First-principles data

When Xe (Im-3m, #229) is calculated with r²SCAN+D3(BJ), the median optical transition energy is 10.70 eV.
When alpha-PbO2-type SnO2 (Pbcn) (-1.5% biaxial strain in the (100) plane) is calculated with DFT (r2SCAN), the median optical transition energy is 9.820 eV, the total energy per atom referenced to zero strain is 4.542 meV atom⁻¹ and the average in-plane normal stress (+ tensile, − compressive) is -3.772 GPa.
We ran DFT (r2SCAN) on Cu4ZrS4 (I-42m, #121) and found that its median optical transition energy is 4.195 eV.
We ran rev-vdW-DF2 on HfZrTiPtS8 (P2/m) and found that its median optical transition energy is 2.571 eV.
We ran DFT-PBEsol on Sc4TeSe5 (C2) and found that its median optical transition energy is 2.970 eV.
We ran mBJ on 4H-ZnS (+1% biaxial strain in the (11-20) plane) and found that its median optical transition energy is 7.708 eV.
When Li2Ge2Se3 (C2/m, #12) is calculated with DFT (r2SCAN), the median optical transition energy is 3.088 eV.
We ran hybrid DFT (HSE06) on KBaHgSb (F-43m, #216) and found that its median optical transition energy is 2.370 eV.
We ran HSE06+BSE on double perovskite K2LiAlH6 and found that its median optical transition energy is 5.314 eV.
We ran DFT (r2SCAN) on NaBrF2 (R-3m, #166) and found that its median optical transition energy is 8.543 eV.
When double perovskite Ca3WO6 (+2.4% uniaxial strain along [100]) is calculated with DFT-PBEsol, the median optical transition energy is 7.505 eV, the total energy per atom referenced to zero strain is 3.490 meV atom⁻¹ and the uniaxial stress σ (positive in tension) is 3.865 GPa.
We ran DFT-PBEsol on SrO2 (Pnma, #62) (+0.8% biaxial strain in the (001) plane) and found that its median optical transition energy is 9.617 eV, its total energy per atom referenced to zero strain is 0.516 meV atom⁻¹ and its average in-plane normal stress (+ tensile, − compressive) is 0.715 GPa.
When AgAlS2 (Amm2, #38) is calculated with DFT (r2SCAN), the median optical transition energy is 6.229 eV.
We ran BEEF-vdW on Rb2CsYF6 (Fm-3m, #225) and found that its median optical transition energy is 13.37 eV.
We ran DFT-PBEsol on La3Cu3Sb4 (I-43d, #220) (-1.5% biaxial strain in the (110) plane) and found that its median optical transition energy is 2.094 eV, its total energy per atom referenced to zero strain is 5.867 meV atom⁻¹ and its average in-plane normal stress (+ tensile, − compressive) is -2.668 GPa.
When Li2YLuS4 (I-4m2) is calculated with DFT-PBEsol, the median optical transition energy is 5.585 eV.
We ran DFT-PBEsol on orthorhombic CsPbBr3 (Pnma) (-2.4% uniaxial strain along [010]) and found that its median optical transition energy is 5.739 eV, its total energy per atom referenced to zero strain is 1.322 meV atom⁻¹ and its uniaxial stress σ (positive in tension) is -0.458 GPa.
When ZnAl2O4 spinel (Fd-3m, #227) is calculated with DFT (r2SCAN), the median optical transition energy is 13.02 eV.
We ran mBJ on KTlC2O6 (R-3, #148) and found that its median optical transition energy is 11.76 eV.
We ran evGW0@r²SCAN on HfSi3C4 (Amm2, #38) (Amm2 order) and found that its median optical transition energy is 6.293 eV.
When β-AgAlO2 (+1% biaxial strain in the (001) plane) is calculated with DFT-PBEsol, the median optical transition energy is 7.202 eV, the total energy per atom referenced to zero strain is 0.931 meV atom⁻¹ and the average in-plane normal stress (+ tensile, − compressive) is 1.323 GPa.
We ran HSE06+BSE on B3 MgTe (-4.5% uniaxial strain along [111]) and found that its median optical transition energy is 4.493 eV.
When CO2 (R-3m) is calculated with r²SCAN+rVV10, the median optical transition energy is 10.01 eV.
We ran DFT (r2SCAN) on thortveitite-type Sc2Ge2O7 (at 3 GPa) and found that its median optical transition energy is 9.401 eV.